Calculations on Fe4B3 (space group #15) with DFT-PBE yield a N(E) within ~0.4 eV of EF of 0.660 states/eV per atom, a spin polarisation in the vicinity of the Fermi level of -31.45 % and a largest local magnetic moment (spin contribution) of 1.852 μB.

Calculations on CrB-type CaSi (space group Cmcm) with PBE+D3 (remark: doubtful: the average over energy may be far from the value at the Fermi level itself, and can even change the other way) yield a N(E) within ~0.4 eV of EF of 0.405 states/eV per atom.

Calculations on a substitutional Ta impurity at the W site in NbWSe2Te2 (space group #187) (1 in 4) with PBE+D3(BJ) (remark: doubtful) yield a N(E) within ~0.4 eV of EF of 0.547 states/eV per atom.

Calculations on a neutral Zr antisite on the Hf site in HfZrC2 (space group #123) (32-atom cell) with LAK yield a N(E) within ~0.4 eV of EF of 0.118 states/eV per atom.

Calculations on TaSiC2 (space group P3m1) with DFT-PBEsol yield a N(E) within ~0.4 eV of EF of 0.303 states/eV per atom.

Calculations on GaAl2As3 (space group #12) with DFT-PBE yield a N(E) within ~0.4 eV of EF of 0.416 states/eV per atom.

With DFT-PBEsol, we obtain for TiSn3S4TeSe3 (space group Cm) a N(E) within ~0.4 eV of EF of 0.307 states/eV per atom and a ΔE_mix vs. C2/m TiSn3S4Te4 and C2/m TiSn3S4Se4 of -2.950 meV per atom.

Calculations on tungsten phosphide (space group #109) with DFT-PBEsol yield a N(E) within ~0.4 eV of EF of 0.493 states/eV per atom.

With rev-vdW-DF2, we obtain for Hf4ZrC4N (space group #44) a N(E) within ~0.4 eV of EF of 0.150 states/eV per atom and a ΔE_mix vs. Immm Hf4ZrN5 and Immm Hf4ZrC5 of -44.99 meV per atom.

Calculations on a neutral vacancy in indium (space group #139) (27-atom cell) with DFT-PBE yield a N(E) within ~0.4 eV of EF of 0.488 states/eV per atom.

With r2SCAN+D3(BJ)-ATM, we obtain for a substitutional B impurity at the C site (next to 2 Hf and 4 Ta) in HfTa3C4 (space group #221) (1 in 16) (remark: doubtful) a N(E) within ~0.4 eV of EF of 0.287 states/eV per atom.

Calculations on a substitutional Pt impurity at the Ru site in MgRuSn4 (space group #140) (1 in 4) with DFT-PBE (remark: doubtful) yield a N(E) within ~0.4 eV of EF of 0.365 states/eV per atom.

With DFT (LDA), we obtain for a substitutional Ta impurity at the Ti site in TiAu4 (space group #87) (25% Ta) (remark: doubtful) a N(E) within ~0.4 eV of EF of 0.558 states/eV per atom.

Calculations on R8 germanium with rev-vdW-DF2 yield a N(E) within ~0.4 eV of EF of 0.171 states/eV per atom.

With DFT (LDA), we obtain for a substitutional Sr impurity at the Y site in YRu3B2 (space group #65) (under -1.6% of biaxial strain in the (10-10) plane, 1 in 6) a N(E) within ~0.4 eV of EF of 0.643 states/eV per atom.

Calculations on LiScTaS4 (space group #10) with rev-vdW-DF2 yield a N(E) within ~0.4 eV of EF of 0.273 states/eV per atom.

Calculations on AlAg3 (space group Pm-3m) with DFT-PBE yield a N(E) within ~0.4 eV of EF of 0.304 states/eV per atom, a GH of 26.97 GPa, a VRH Young's modulus of 74.01 GPa, a ΔH_mix from the Fm-3m end members Al and Ag of -52.63 meV per atom, a νH of 0.372 and a longitudinal sound speed in the polycrystalline material of 3.947 km s⁻¹.

Calculations on a neutral Ta vacancy in TaNb3C4 (space group P-6m2) (32-atom cell) with DFT-PBE (remark: doubtful: the average over energy may be far from the value at the Fermi level itself, and can even change the other way) yield a N(E) within ~0.4 eV of EF of 0.346 states/eV per atom.

With DFT-PBE, we obtain for Nb substituting for Ti (site 2 of 2) in WTi4C5 (space group R-3m) (8.33% Nb) a N(E) within ~0.4 eV of EF of 0.278 states/eV per atom.

With DFT-PBEsol, we obtain for a substitutional Nb impurity at the Ti site in TiW2 (space group #164) (1 in 9) a N(E) within ~0.4 eV of EF of 0.864 states/eV per atom.

With DFT-r2SCAN, we obtain for a substitutional Al impurity at the Sn site (next to 4 Ge) in SnGeSi (space group #156) (1 in 8) a N(E) within ~0.4 eV of EF of 0.136 states/eV per atom.

Calculations on a substitutional Ga impurity at the Si site (site 2 of 4) in Zr2TiPdSi4 (space group #6) (6.25% Ga) with DFT-r2SCAN yield a N(E) within ~0.4 eV of EF of 0.509 states/eV per atom.

With DFT-PBEsol, we obtain for Sn3Si3Ge2 (space group #8) a N(E) within ~0.4 eV of EF of 0.167 states/eV per atom.

With PBE+D3, we obtain for AuCuSb (space group #25) a N(E) within ~0.4 eV of EF of 0.335 states/eV per atom.

Calculations on a substitutional Sr impurity at the Rb site in RbFe2As2 (space group #139) (1 in 5) with DFT-PBEsol yield a N(E) within ~0.4 eV of EF of 0.803 states/eV per atom, a spin polarisation in the vicinity of the Fermi level of -46.52 %, a net spin magnetization integrated over the cell of 6.028 μB and a largest local magnetic moment (spin contribution) of 1.485 μB.

Calculations on a neutral Pd antisite on the P site in BaPd2PAs (space group #123) (30-atom cell) with DFT-PBE (remark: doubtful) yield a N(E) within ~0.4 eV of EF of 0.490 states/eV per atom.

Calculations on As substituting for Se in VSe2 (space group P-3m1) (under +1.5% of biaxial strain in the (0001) plane, 1 in 16) with DFT (LDA) yield a N(E) within ~0.4 eV of EF of 0.719 states/eV per atom, a spin polarisation in the vicinity of the Fermi level of 0.46 % and a largest local magnetic moment (spin contribution) of 0.068 μB.

With DFT-PBE, we obtain for IrPt2Al4 (space group #8) a N(E) within ~0.4 eV of EF of 0.422 states/eV per atom.

Calculations on LiPbN (space group #131) with DFT (LDA) yield a N(E) within ~0.4 eV of EF of 0.250 states/eV per atom.

With DFT-r2SCAN, we obtain for Mo2Pt4NiSi5 (space group #6) a N(E) within ~0.4 eV of EF of 0.430 states/eV per atom.

Calculations on a neutral O interstitial in Ge2PbC3 (space group #156) (24-atom cell) with vdW-DF-cx yield a N(E) within ~0.4 eV of EF of 0.110 states/eV per atom.

Calculations on a neutral Nb vacancy defect in NbMoSe2Te2 (space group #187) (24-atom cell) with rev-vdW-DF2 yield a N(E) within ~0.4 eV of EF of 0.478 states/eV per atom.